Crystal	Space group	Method	Remark	Result
Li$_{2}$(BH$_{4}$)(NH$_{2}$)	R-3	r2SCAN	-	mean Bader charge (Li) 0.89 e; mean Bader charge (B) 1.78 e; mean Bader charge (N) -1.53 e; mean Bader charge (H) -0.34 e
Ti$_{3}$IrGa$_{2}$	P4/mmm	r2SCAN	-	states at the Fermi level 0.69 per eV per atom
V$_{2}$Co$_{3}$Ga$_{2}$	R-3m	r2SCAN	-	states at the Fermi level 0.37 per eV per atom
NbW3	Immm	r2SCAN	-	nearest neighbours (W–W) 2.75 Å; nearest neighbours (Nb–W) 2.77 Å
Zn$_{2}$Ti$_{2}$SnO$_{7}$	Cmcm	r2SCAN	-	nearest neighbours (Ti–O) 1.79 Å; nearest neighbours (Zn–O) 1.95 Å; nearest neighbours (Sn–O) 2.17 Å
CoGaO3	R-3	r2SCAN+U	-	mean electron effective mass 2.00 m_e
NdCu4Au	F-43m	r2SCAN	4f levels left out	calculated band gap with spin-orbit coupling 0.00 eV
YCrTiO$_{6}$	Cc	r2SCAN+U	-	effective density of valence states at 300 K 2.9e+20 per cm³; distance to the next valence band of its spin 0.01 eV; distance to the valence top of the other spin 0.71 eV
Ca$_{2}$CuSn	P4/mmm	r2SCAN	-	states at the Fermi level per eV per atom of its element (Ca 3d) 0.40; states at the Fermi level per eV per atom of its element (Cu 3d) 0.041; states at the Fermi level per eV per atom of its element (Sn 5s) 0.040; states at the Fermi level per eV per atom of its element (Sn 5p) 0.38
Rb$_{6}$PbF$_{12}$	R-3	r2SCAN	-	magnetisation 0.055 T; spin polarisation at Fermi level -100 %
Fe2CoPt	P4/mmm	r2SCAN	-	largest spin moment within a sphere 3.19 μB
Mg5PtAu4	P4/mmm	r2SCAN	-	states at the Fermi level per eV per atom of its element (Pt 5d) 0.25; states at the Fermi level per eV per atom of its element (Au 5d) 0.046
Ni$_{2}$Co$_{3}$Te$_{3}$O$_{16}$	Cm	r2SCAN+U	-	nearest neighbours (Co–O) 1.86 Å; nearest neighbours (Te–O) 1.87 Å; nearest neighbours (Ni–O) 2.01 Å
C$_{7}$H$_{13}$ClOPdS	P-1	r2SCAN+rVV10 shifted to the HSE06 gap	-	refractive index at 589 nm (at 28° from a) 1.76; refractive index at 589 nm (at 20° from b) 1.93; refractive index at 589 nm (at 49° from c) 1.96
Cu$_{3}$Au$_{4}$Ga	Cmmm	r2SCAN	-	permittivity at 633 nm (ε1) -13; permittivity at 633 nm (ε2) 14
Ag$_{2}$AuI$_{4}$	P-42m	r2SCAN+rVV10	-	nearest neighbours (Au–I) 2.74 Å; nearest neighbours (Ag–I) 2.78 Å